Relaxed structures from a DFT study of Cr on Ga's site at the Ga core of the Lomer edge dislocation in GaAs (F-43m)

They can include metastable forms and reference structures, such as a clean host or a free molecule. Learned potentials proposed many of the starting structures, and made any amorphous part.

The defect in the dipole's cell (As280CrGa279, charge +1, net moment 4 μB), relaxed in r2SCAN:
560
Lattice="19.9079 -20.1493 -2.0116 19.9108 20.1493 1.9971 0 0 16.0337" pbc="T T T"
Ga 19.934 -18.007 -0.009
As 22.027 -16.574 -0.01
As 18.065 -16.508 -0.01
Ga 20.444 -12.25 -0.01
Ga 24.441 -12.299 -0.011
Ga 16.549 -12.135 -0.009
Ga 12.636 -11.97 -0.007
As 26.521 -10.899 -0.011
As 22.463 -10.822 -0.011
As 10.62 -10.662 -0.006
As 14.642 -10.668 -0.009
As 18.537 -10.749 -0.009
Ga 8.625 -6.665 -0.003
Ga 12.601 -6.663 -0.009
Ga 16.503 -6.553 -0.008
Ga 20.378 -6.477 -0.009
Ga 24.387 -6.474 -0.011
Ga 28.473 -6.386 -0.011
Ga 32.581 -6.384 -0.012
As 10.615 -5.354 -0.004
As 6.719 -5.217 -0.002
As 14.506 -5.21 -0.005
As 18.365 -5.033 -0.008
As 22.327 -5.028 -0.009
As 26.363 -4.979 -0.011
As 34.688 -4.978 -0.013
As 30.526 -4.859 -0.012
Ga 9.369 -1.195 0.032
Ga 11.815 -1.203 0.008
Ga 5.503 -0.84 -0.008
Ga 15.68 -0.81 -0.006
Ga 1.512 -0.749 -0.003
Ga 19.702 -0.741 -0.008
Ga 23.739 -0.699 -0.009
Ga 37.308 -0.7 -0.015
Ga 27.826 -0.621 -0.011
Ga 33.226 -0.621 -0.013
As 7.647 0.531 0.059
As 19.533 -19.405 1.996
Ga 22.258 -15.15 1.99
Ga 18.292 -15.093 1.994
As 24.364 -13.77 1.98
As 20.332 -13.673 1.993
As 16.479 -13.511 1.996
Ga 18.537 -9.356 1.995
Ga 22.464 -9.374 1.992
Ga 26.508 -9.406 1.991
Ga 10.618 -9.321 1.998
Ga 14.632 -9.323 1.995
As 8.609 -8.006 2.001
As 12.628 -8.004 1.997
As 16.584 -7.923 1.995
As 20.481 -7.901 1.994
As 24.472 -7.936 1.993
As 28.516 -7.884 1.993
Ga 10.607 -4.026 1.999
Ga 6.82 -3.858 2.003
Ga 14.38 -3.845 1.996
Ga 18.166 -3.62 1.995
Ga 22.14 -3.597 1.995
Ga 26.228 -3.523 1.993
Ga 34.822 -3.523 1.992
Ga 30.527 -3.365 1.993
As 8.778 -2.521 2.001
As 12.427 -2.498 2.001
As 5.086 -2.224 2.002
As 16.116 -2.204 1.998
As 20.057 -2.146 1.996
As 24.067 -2.118 1.995
As 36.978 -2.119 1.99
As 28.228 -2.024 1.993
As 32.822 -2.024 1.991
Cr 8.316 1.934 1.999
Ga 13.086 1.965 2.001
Ga 4.026 2.079 2.002
Ga 17.206 2.103 1.998
Ga 21.209 2.147 1.996
Ga 25.141 2.208 1.995
Ga 35.917 2.208 1.989
Ga 28.797 2.686 1.992
Ga 32.261 2.686 1.991
As 10.751 3.116 2.003
As 6.248 3.338 2
As 15.046 3.475 2.002
As 19.123 3.586 1.999
As 23.083 3.641 1.997
As 26.777 3.94 1.993
As 34.281 3.94 1.99
As 30.529 4.285 1.991
Ga 8.61 7.698 2.001
Ga 12.649 7.723 2.001
Ga 16.717 7.865 2
Ga 20.707 7.901 1.999
Ga 24.6 8.014 1.995
Ga 28.515 8.179 1.993
As 10.622 9.233 2
As 14.641 9.268 2
As 18.693 9.336 2
As 22.614 9.401 1.997
As 26.509 9.481 1.995
Ga 24.634 13.591 1.995
Ga 16.759 13.678 1.999
Ga 20.762 13.671 1.997
As 18.814 15.121 1.997
As 22.772 15.109 1.995
As 7.65 0.534 3.941
Ga 19.94 -18.004 3.999
As 22.034 -16.567 3.998
As 18.067 -16.507 3.999
Ga 20.444 -12.251 3.997
Ga 24.446 -12.306 3.988
Ga 16.549 -12.135 4
Ga 12.636 -11.97 4.002
As 26.52 -10.9 3.993
As 22.466 -10.826 3.992
As 10.62 -10.662 4.003
As 14.642 -10.668 4
As 18.537 -10.749 3.999
Ga 8.625 -6.665 4.005
Ga 12.601 -6.663 4.002
Ga 16.503 -6.553 3.999
Ga 20.378 -6.477 3.998
Ga 24.387 -6.475 3.997
Ga 28.472 -6.386 3.997
Ga 32.581 -6.385 3.997
As 10.615 -5.354 4.004
As 6.719 -5.218 4.007
As 14.507 -5.21 3.999
As 18.365 -5.033 3.999
As 22.328 -5.029 3.999
As 26.363 -4.979 3.997
As 34.688 -4.978 3.996
As 30.526 -4.859 3.997
Ga 9.371 -1.193 3.971
Ga 11.817 -1.204 3.991
Ga 5.504 -0.839 4.011
Ga 15.681 -0.81 4.001
Ga 1.512 -0.749 4.008
Ga 19.703 -0.741 4.001
Ga 23.739 -0.699 3.999
Ga 37.308 -0.699 3.994
Ga 27.826 -0.621 3.998
Ga 33.226 -0.621 3.995
As 13.496 0.542 3.993
As 3.637 0.683 4.008
As 17.57 0.696 4.003
As 21.599 0.746 4.001
As 25.631 0.82 4
As 35.419 0.821 3.993
As 29.284 1.348 3.997
As 31.77 1.349 3.996
Ga 10.682 4.639 3.989
Ga 6.422 4.859 3.979
Ga 14.853 4.913 4.007
Ga 18.896 5.008 4.004
Ga 22.86 5.056 4.001
Ga 26.687 5.312 3.998
Ga 34.376 5.312 3.994
Ga 30.531 5.584 3.996
As 8.602 6.181 3.995
As 12.686 6.23 4.012
As 16.812 6.414 4.008
As 20.825 6.479 4.004
As 24.673 6.638 4
As 28.523 6.846 3.997
As 32.54 6.846 3.995
Ga 10.621 10.738 4.004
Ga 14.645 10.755 4.005
Ga 18.686 10.781 4.004
Ga 22.609 10.793 4.002
Ga 26.513 10.826 3.999
As 16.678 12.219 4.004
As 20.666 12.249 4.002
As 24.562 12.224 4
As 12.631 12.268 4.004
Ga 22.956 16.516 4.001
Ga 18.996 16.551 4.002
As 21.072 17.997 4
As 19.544 -19.403 6.004
Ga 18.289 -15.092 6.003
Ga 22.255 -15.144 6.002
As 20.327 -13.671 6.003
As 24.347 -13.746 6.001
As 16.476 -13.51 6.005
Ga 18.537 -9.356 6.003
Ga 22.466 -9.377 5.998
Ga 26.507 -9.407 5.999
Ga 10.618 -9.32 6.007
Ga 14.633 -9.322 6.005
As 8.61 -8.005 6.01
As 12.628 -8.004 6.007
As 16.584 -7.923 6.003
As 20.482 -7.903 6.001
As 24.472 -7.937 6
As 28.515 -7.885 6.001
Ga 10.599 -4.002 5.992
Ga 6.834 -3.847 6.005
Ga 14.38 -3.844 5.999
Ga 18.167 -3.622 6.004
Ga 22.14 -3.598 6.003
Ga 26.228 -3.524 6.002
Ga 34.823 -3.523 6
Ga 30.526 -3.366 6.001
As 8.775 -2.477 5.993
As 12.431 -2.49 5.995
As 5.093 -2.221 6.016
As 16.117 -2.205 6.004
As 20.058 -2.146 6.005
As 24.067 -2.118 6.003
As 36.98 -2.118 5.999
As 28.228 -2.024 6.002
As 32.823 -2.023 6
Ga 8.163 1.9 5.976
Ga 13.048 1.91 6.003
Ga 4.037 2.089 6.007
Ga 17.185 2.098 6.006
Ga 21.2 2.147 6.005
Ga 25.137 2.208 6.004
Ga 35.919 2.209 5.997
Ga 28.796 2.686 6.001
Ga 32.261 2.686 6
As 10.624 3.102 5.994
As 6.228 3.457 6.008
As 15 3.462 6.01
As 19.107 3.583 6.008
As 23.077 3.64 6.006
As 26.774 3.939 6.002
As 34.282 3.94 5.999
As 30.528 4.284 6
Ga 8.608 7.696 5.998
Ga 12.648 7.724 6.014
Ga 16.716 7.866 6.012
Ga 20.706 7.901 6.008
Ga 24.6 8.015 6.005
Ga 28.515 8.179 6.001
As 10.621 9.232 6.007
As 14.64 9.268 6.012
As 18.693 9.337 6.01
As 22.613 9.401 6.006
As 26.509 9.481 6.004
Ga 24.634 13.591 6.006
Ga 16.759 13.678 6.009
Ga 20.762 13.671 6.008
As 18.814 15.121 6.007
As 22.772 15.109 6.007
Ga 19.943 -18.003 8.008
As 22.037 -16.566 8.007
As 18.069 -16.508 8.007
Ga 24.435 -12.291 8.006
Ga 20.441 -12.249 8.007
Ga 16.547 -12.133 8.009
Ga 12.634 -11.969 8.01
As 26.516 -10.895 8.006
As 22.458 -10.818 8.006
As 10.619 -10.661 8.012
As 14.639 -10.665 8.01
As 18.534 -10.747 8.008
Ga 8.629 -6.659 8.012
Ga 12.595 -6.653 8.004
Ga 16.503 -6.552 8.006
Ga 20.38 -6.48 8.007
Ga 24.387 -6.477 8.006
Ga 28.472 -6.387 8.006
Ga 32.58 -6.385 8.005
As 10.611 -5.335 8.003
As 6.725 -5.209 8.011
As 14.507 -5.207 8.005
As 18.367 -5.035 8.007
As 22.328 -5.03 8.007
As 26.362 -4.98 8.006
As 34.689 -4.979 8.005
As 30.525 -4.86 8.005
Ga 9.395 -1.224 8.011
Ga 11.83 -1.23 8.009
Ga 5.537 -0.822 8.012
Ga 15.684 -0.818 8.009
Ga 1.527 -0.744 8.015
Ga 19.702 -0.742 8.009
Ga 23.738 -0.699 8.008
Ga 37.315 -0.698 8.002
Ga 27.826 -0.621 8.006
Ga 33.228 -0.62 8.004
As 7.739 0.529 8.004
As 13.49 0.53 8.012
As 3.663 0.694 8.015
As 17.565 0.695 8.011
As 21.596 0.747 8.009
As 25.63 0.82 8.008
As 35.424 0.821 8.002
As 29.284 1.348 8.005
As 31.771 1.349 8.004
Ga 10.619 4.623 8.006
Ga 6.404 4.904 8.011
Ga 14.832 4.907 8.012
Ga 18.888 5.007 8.012
Ga 22.856 5.056 8.01
Ga 26.685 5.312 8.006
Ga 34.374 5.312 8.003
Ga 30.53 5.584 8.004
As 8.585 6.201 8.011
As 12.654 6.207 8.011
As 16.798 6.407 8.014
As 20.819 6.477 8.012
As 24.671 6.638 8.009
As 28.521 6.846 8.006
As 32.538 6.846 8.003
Ga 10.619 10.737 8.012
Ga 14.644 10.754 8.015
Ga 18.685 10.781 8.014
Ga 22.608 10.793 8.011
Ga 26.514 10.826 8.008
As 16.677 12.219 8.014
As 20.666 12.249 8.012
As 24.562 12.223 8.01
As 12.63 12.267 8.013
Ga 22.959 16.519 8.012
Ga 18.998 16.551 8.011
As 21.075 17.999 8.011
As 19.544 -19.403 10.012
Ga 18.29 -15.092 10.012
Ga 22.255 -15.144 10.012
As 20.327 -13.671 10.011
As 24.347 -13.746 10.011
As 16.477 -13.511 10.013
Ga 18.535 -9.354 10.012
Ga 22.465 -9.376 10.014
Ga 26.507 -9.407 10.013
Ga 10.618 -9.317 10.015
Ga 14.627 -9.315 10.012
As 8.611 -7.998 10.018
As 12.623 -7.992 10.014
As 16.581 -7.92 10.013
As 20.481 -7.902 10.013
As 24.472 -7.937 10.012
As 28.514 -7.885 10.011
Ga 10.605 -4.016 10.016
Ga 6.836 -3.853 10.02
Ga 14.387 -3.852 10.012
Ga 18.169 -3.623 10.012
Ga 22.141 -3.599 10.012
Ga 26.229 -3.524 10.01
Ga 34.825 -3.522 10.008
Ga 30.527 -3.366 10.009
As 8.783 -2.499 10.017
As 12.438 -2.504 10.018
As 5.109 -2.211 10.019
As 16.119 -2.208 10.014
As 20.058 -2.146 10.013
As 24.067 -2.118 10.012
As 36.984 -2.117 10.006
As 28.228 -2.024 10.01
As 32.824 -2.023 10.008
Ga 8.18 1.916 10.018
Ga 13.049 1.908 10.017
Ga 4.045 2.096 10.019
Ga 17.183 2.098 10.015
Ga 21.199 2.146 10.013
Ga 25.136 2.208 10.012
Ga 35.92 2.209 10.006
Ga 28.796 2.686 10.009
Ga 32.261 2.686 10.008
As 10.619 3.102 10.018
As 6.234 3.463 10.017
As 14.996 3.463 10.019
As 19.104 3.583 10.016
As 23.075 3.64 10.014
As 26.774 3.939 10.01
As 34.282 3.939 10.007
As 30.528 4.284 10.008
Ga 8.604 7.707 10.018
Ga 12.635 7.71 10.017
Ga 16.71 7.862 10.017
Ga 20.704 7.901 10.016
Ga 24.599 8.015 10.013
Ga 28.515 8.18 10.01
As 10.619 9.233 10.017
As 14.631 9.26 10.017
As 18.688 9.333 10.017
As 22.612 9.4 10.015
As 26.509 9.481 10.013
Ga 24.64 13.596 10.011
Ga 16.761 13.68 10.017
Ga 20.765 13.672 10.016
As 18.816 15.122 10.015
As 22.776 15.111 10.016
Ga 19.94 -18.004 12.017
As 22.034 -16.567 12.016
As 18.068 -16.508 12.016
Ga 24.445 -12.305 12.024
Ga 20.444 -12.25 12.016
Ga 16.548 -12.133 12.016
Ga 12.635 -11.969 12.017
As 26.52 -10.9 12.019
As 22.465 -10.826 12.02
As 10.62 -10.661 12.018
As 14.64 -10.666 12.014
As 18.536 -10.748 12.016
Ga 8.628 -6.659 12.024
Ga 12.594 -6.653 12.021
Ga 16.502 -6.552 12.018
Ga 20.378 -6.477 12.016
Ga 24.386 -6.475 12.015
Ga 28.472 -6.386 12.015
Ga 32.581 -6.385 12.013
As 10.61 -5.335 12.031
As 6.725 -5.21 12.027
As 14.506 -5.207 12.022
As 18.365 -5.033 12.018
As 22.327 -5.029 12.016
As 26.363 -4.979 12.015
As 34.689 -4.978 12.012
As 30.526 -4.86 12.014
Ga 9.395 -1.224 12.025
Ga 11.83 -1.23 12.022
Ga 5.536 -0.823 12.025
Ga 15.684 -0.818 12.019
Ga 1.526 -0.744 12.024
Ga 19.701 -0.742 12.017
Ga 23.738 -0.699 12.016
Ga 37.314 -0.699 12.011
Ga 27.826 -0.621 12.014
Ga 33.228 -0.62 12.012
As 7.738 0.528 12.03
As 13.49 0.53 12.025
As 3.663 0.693 12.023
As 17.565 0.696 12.02
As 21.596 0.747 12.017
As 25.63 0.82 12.016
As 35.424 0.821 12.01
As 29.284 1.348 12.013
As 31.771 1.349 12.012
Ga 10.619 4.623 12.029
Ga 6.404 4.904 12.023
Ga 14.832 4.906 12.023
Ga 18.887 5.007 12.02
Ga 22.856 5.056 12.018
Ga 26.685 5.311 12.014
Ga 34.374 5.312 12.011
Ga 30.53 5.583 12.012
As 8.585 6.201 12.024
As 12.654 6.207 12.024
As 16.798 6.407 12.022
As 20.818 6.476 12.02
As 24.671 6.637 12.016
As 28.521 6.845 12.014
As 32.538 6.846 12.011
Ga 10.618 10.736 12.023
Ga 14.644 10.754 12.018
Ga 18.685 10.78 12.019
Ga 22.612 10.796 12.018
Ga 26.516 10.83 12.016
As 16.677 12.219 12.019
As 20.667 12.249 12.018
As 24.566 12.228 12.017
As 12.63 12.267 12.021
Ga 22.969 16.526 12.018
Ga 19.002 16.553 12.019
As 21.082 18.002 12.017
As 19.533 -19.405 14.02
Ga 18.291 -15.092 14.02
Ga 22.257 -15.15 14.024
As 24.363 -13.769 14.031
As 20.331 -13.673 14.02
As 16.478 -13.51 14.02
Ga 18.537 -9.355 14.021
Ga 22.464 -9.374 14.02
Ga 26.507 -9.406 14.021
Ga 10.618 -9.321 14.023
Ga 14.633 -9.322 14.019
As 8.61 -8.005 14.026
As 12.628 -8.004 14.021
As 16.583 -7.923 14.022
As 20.481 -7.901 14.021
As 24.472 -7.936 14.019
As 28.516 -7.884 14.019
Ga 10.599 -4.003 14.04
Ga 6.834 -3.848 14.034
Ga 14.379 -3.844 14.027
Ga 18.166 -3.621 14.021
Ga 22.14 -3.598 14.02
Ga 26.229 -3.523 14.019
Ga 34.823 -3.523 14.016
Ga 30.527 -3.366 14.018
As 8.775 -2.477 14.041
As 12.43 -2.489 14.041
As 5.092 -2.222 14.021
As 16.116 -2.205 14.026
As 20.057 -2.146 14.022
As 24.067 -2.118 14.02
As 36.98 -2.118 14.014
As 28.228 -2.024 14.018
As 32.823 -2.024 14.016
Ga 13.048 1.91 14.031
Ga 4.037 2.089 14.031
Ga 17.185 2.098 14.024
Ga 21.2 2.146 14.022
Ga 25.137 2.208 14.021
Ga 35.919 2.209 14.014
Ga 28.796 2.686 14.018
Ga 32.261 2.686 14.017
As 10.626 3.102 14.041
As 6.227 3.457 14.026
As 15 3.462 14.028
As 19.107 3.583 14.025
As 23.077 3.64 14.022
As 26.774 3.939 14.018
As 34.282 3.94 14.015
As 30.528 4.284 14.017
Ga 8.608 7.696 14.037
Ga 12.648 7.723 14.021
Ga 16.716 7.865 14.023
Ga 20.706 7.901 14.022
Ga 24.601 8.015 14.02
Ga 28.516 8.18 14.017
As 10.621 9.231 14.028
As 14.64 9.268 14.022
As 18.693 9.336 14.023
As 22.614 9.401 14.021
As 26.51 9.482 14.019
Ga 24.639 13.595 14.023
Ga 16.76 13.678 14.023
Ga 20.764 13.671 14.021
As 18.816 15.121 14.021
As 22.775 15.11 14.019
Ga 8.161 1.898 14.059
As 13.495 0.543 16.044
As 3.637 0.683 16.03
As 17.569 0.696 16.029
As 21.599 0.746 16.026
As 25.631 0.82 16.025
As 35.419 0.821 16.018
As 29.284 1.348 16.022
As 31.77 1.348 16.021
Ga 10.681 4.637 16.048
Ga 14.852 4.912 16.029
Ga 18.896 5.008 16.028
Ga 22.86 5.056 16.026
Ga 26.687 5.312 16.023
Ga 34.375 5.312 16.019
Ga 30.531 5.584 16.021
As 8.602 6.181 16.04
As 12.685 6.229 16.023
As 16.812 6.414 16.028
As 20.825 6.479 16.027
As 24.674 6.639 16.024
As 28.523 6.846 16.022
As 32.539 6.846 16.019
Ga 10.621 10.738 16.03
Ga 14.645 10.755 16.028
Ga 18.686 10.78 16.028
Ga 22.609 10.793 16.026
Ga 26.514 10.826 16.024
As 16.678 12.219 16.028
As 20.667 12.249 16.026
As 24.562 12.223 16.024
As 12.631 12.268 16.029
Ga 22.958 16.518 16.023
Ga 18.998 16.55 16.025
As 21.074 17.998 16.023
Ga 6.42 4.859 16.055
